Calculated properties

monoclinic bismuth oxide BiO₂ in C2/c
functional: DFT-LDA
remark: without LO-TO splitting
top zone-centre optical mode: 633 1/cm

orthorhombic Ag₂CdS₄Si in Pmn2₁, biaxially strained by -0.8% in the (010) plane
functional: PET-OMAD-S+D3(BJ) (machine-learned potential)
cell volume per atom: 20.6 Å³/atom

orthorhombic manganese tungsten boride Mn₃WB₈ in Fmmm
functional: optB88-vdW
remark: doubtful: it includes the strain energy of another functional's geometry
E_mix (ref. MnB₂ and WB₂, both P6/mmm): 17.60 meV/atom

tetragonal Al₂As₂InP in I4̄m2
functional: r2SCAN meta-GGA
unit cell dimension a: 4.060 Å
unit cell dimension c: 17.26 Å
crystallographic density Dx: 4.082 g/cc
mean distance to the closest neighbouring atom: 2.459 Å
shortest In–neighbor distance in the first coordination shell: 2.604 Å
maximum distance from In to its first-shell neighbors: 2.604 Å